crystal & space group & method & result \\
\hline
AuNb(PO4)2 & C2/m & r2SCAN & nearest neighbours (P–O) 1.50 Å; nearest neighbours (Nb–O) 1.95 Å; nearest neighbours (Au–O) 2.01 Å \\
ε-AuSn$_{2}$ & - & r2SCAN & nearest neighbours (Au–Sn) 2.75 Å \\
In$_{2}$GaF$_{8}$ & C2/m & r2SCAN & nearest neighbours (Ga–F) 1.84 Å; nearest neighbours (In–F) 2.13 Å \\
HoD3-type yttrium(III) hydride & - & r2SCAN & nearest neighbours (H–H) 2.13 Å; nearest neighbours (Y–H) 2.14 Å \\
saltonseaite (K$_{3}$NaMnCl$_{6}$) & R-3c & r2SCAN+U+rVV10 & nearest neighbours (Mn–Cl) 2.54 Å; nearest neighbours (Na–Cl) 2.81 Å; nearest neighbours (K–Cl) 3.16 Å \\
BaAgNiF$_{6}$ & C2 & r2SCAN+U & nearest neighbours (Ni–F) 1.96 Å; nearest neighbours (Ag–F) 2.12 Å; nearest neighbours (Ba–F) 2.56 Å \\
BaMgO$_{2}$ & P3$_{1}$21 & r2SCAN & nearest neighbours (Mg–O) 1.94 Å; nearest neighbours (Ba–O) 2.69 Å \\
Pd$_{2}$As & Cmc2$_{1}$ & r2SCAN & nearest neighbours (Pd–As) 2.48 Å \\